{"formula": "Rh5Zn", "sg": "#123", "xc": "GGA-PBEsol", "electronic density of states near the Fermi level (within about 0.4 eV) [states/eV per atom]": 1.212}
{"formula": "FeCoNi3", "sg": "#8", "xc": "HSE06", "remark": "doubtful: the cell isn't fully relaxed", "electronic density of states near the Fermi level (within about 0.4 eV) [states/eV per atom]": 0.409, "spin polarization near EF [%]": -45.91, "maximum atom-resolved spin moment [μB]": 3.212}